First-principles data

PtTa2S6 [C2/m], two-dimensional (2D) nanosheet, 2 layers / rev-vdW-DF2 / cleavage energy 0.46 J/m²